Computed values

We ran r2SCAN+rVV10 on wurtzite GaN with Sc on 16.7% of the cation sites (stress-free, one quasi-random Ga40Sc8N48 cell, single domain) (remark: not checked against measurements) and found that its elastic stiffness coefficient c11 (Voigt notation) is 318 GPa, its elastic stiffness coefficient c12 (Voigt notation) is 140 GPa, its elastic stiffness coefficient c13 (Voigt notation) is 116 GPa, its elastic stiffness coefficient c33 (Voigt notation) is 310 GPa and its elastic stiffness coefficient c44 (Voigt notation) is 84 GPa.
When the reaction Al(CH3)2(Cp)* → Al(CH3)(Cp)* + CH3* on Al-terminated RuAl(100) is calculated with harmonic transition-state theory on r2SCAN+rVV10//rev-vdW-DF2 (remark: the same calculation in rev-vdW-DF2 missed its lab check on barriers), the log10(kf/s⁻¹) at 200 °C is 4.7, the log10(kf/s⁻¹) at 300 °C is 6.2, the log10(kf/s⁻¹) at 400 °C is 7.2, the log₁₀(k_−1/s⁻¹), reverse step, per site with θ = 1 for each reacting adsorbate, T = 300 °C is 7.1 and the log10 of the reactive uptake coefficient per gas-surface collision at T = 300 °C is -0.1.
We ran optB88-vdW//r2SCAN+rVV10 on the reaction O-[C3H9Si]* + HfCl4 → O-HfCl3* + [C3H9Si]Cl at a full inhibitor layer of (dimethylamino)trimethylsilane (bound by SiMe3(NMe2) + H* → SiC3H9* + C2H7N; 2.8 per nm²), less one molecule per cell, on Cu2O(100) with 5.6 bridging OH per nm² (a model of copper's native oxide) (1.43 nm² cell) (remark: not checked against measurements) and found that its transition-state energy relative to the separated reactants is 0.63 eV, its energy barrier with respect to the adsorbed state is 2.21 eV, its reaction energy with the products still adsorbed, referenced to the separated reactants is -0.25 eV and its overall reaction energy, separated reactants to separated products is 0.13 eV.
We ran r2SCAN+rVV10 on the reaction O-H* + Ru(dmpd)2 → O-Ru(dmpd)* + Hdmpd (Ru(dmpd)2 = bis(2,4-dimethylpentadienyl)ruthenium) at a full inhibitor layer of bis(dimethylamino)dimethylsilane (bound by SiMe2(NMe2)2 + H* → SiC4H12N* + C2H7N; 2.1 per nm²), less one molecule per cell, on amorphous SiO2 with 4.1 OH per nm² (1.45 nm² cell) (remark: one patch of a glass that a learned potential made; the reference layer relaxed to a lower form; the slab has a lower form) and found that its interatomic distance between the reacting hydrogen and carbon atoms at the transition state is 1.50 Å, its interatomic distance between the reacting ruthenium and oxygen atoms at the transition state is 2.25 Å, its interatomic distance between the reacting oxygen and hydrogen atoms at the transition state is 1.15 Å, its shortest of the 5 reacting Ru–C distances at the transition state is 2.15 Å and its transition-state Ru···C separation, maximum of 5 reacting pairs is 3.43 Å.
We ran rev-vdW-DF2 on Si₃H₈* → SiH₃SiHSiH₃* + H* on the Si-terminated Mo₃Si(110) surface (remark: this method missed its lab check; it probably has a faster way to split) and found that its intrinsic activation energy of the surface step, from the adsorbed reactant is 0.43 eV and its TS energy vs. gas-phase reactant is -1.73 eV.
When intact adsorbed MeOH on bare (1̄11) surface of monoclinic ZrO₂ (adsorbed at a surface density of 0.75 × 10¹⁴ per cm²) is calculated with r2SCAN on r2SCAN+rVV10 geometries, the vacuum-level shift upon adsorption (vs. the adsorbate-free surface) is -0.33 eV.
We ran r2SCAN with HSE06 band edges on a substitutional Au impurity at the Al site (Au_Al) in wurtzite aluminum nitride [P6₃mc, #186] (remark: spin-orbit coupling matters here, and is left out; less sure for a partly filled d or f shell; the host's gap may be too narrow) and found that its (-/2-) charge transition level above the VBM is 2.97 eV and its (-/2-) charge transition level below the CBM is 2.63 eV.
When the reaction GaCl3(g) + H* → GaCl2* + HCl(g) (exchange with a surface group; the two bonds swap partners) at a surface Si atom on H-covered Si(110) (1.25 nm² cell) is calculated with r2SCAN+rVV10 (remark: not checked against measurements; a higher saddle may lie on the way; other bonds change too), the activation energy with respect to the adsorbed reactant is 1.45 eV, the transition-state energy relative to the separated reactants is 0.86 eV, the backward barrier from the adsorbed products is 0.84 eV and the ΔE‡_overall, largest rise from any state to a subsequent one, desorption step included is 1.45 eV.
We ran ωB97M-V//ωB97X-D3(BJ) on the gas-phase dissociative electron attachment e⁻ + GeEtCl2 → GeEtCl + Cl⁻ (remark: not checked against measurements) and found that its 0 K thermochemical threshold energy is -0.94 eV.
When wurtzite GaN with Dy on 16.7% of the cation sites (stress-free, one quasi-random Ga40Dy8N48 cell, single domain) is calculated with GGA-PBEsol (remark: not checked against measurements), the elastic stiffness coefficient c11 (Voigt notation) is 274 GPa, the elastic stiffness coefficient c12 (Voigt notation) is 126 GPa, the elastic stiffness coefficient c13 (Voigt notation) is 109 GPa, the elastic stiffness coefficient c33 (Voigt notation) is 271 GPa and the elastic stiffness coefficient c44 (Voigt notation) is 72 GPa.
When dissolved Na in Mo [Im-3m] is calculated with optB86b-vdW on r2SCAN geometries (remark: the same calculation in r2SCAN missed its lab check on differences between solutes), the equilibrium Ea for diffusion via vacancies, from the ground-state site is 3.86 eV.
We ran r²SCAN on an In atom (bonded to 4 O; to 5 O without the defect; 2.84 Å from the defect) at an O vacancy holding one H (charge +1; as H on metal; the missing O was bonded to 1 In, 1 Ga and 2 Zn; nearest metals Ga at 1.9 Å, Zn at 2.0 Å, Zn at 2.4 Å, In at 2.8 Å and Zn at 3.6 Å) in a-InGaZnO (In:Ga:Zn = 1:3:6) (remark: such values missed their lab check, which had only other elements; a learned potential made the glass) and found that its ¹¹⁵In nuclear quadrupole coupling constant (C_Q) is 285 MHz and its asymmetry parameter η of the electric field gradient tensor is 0.26.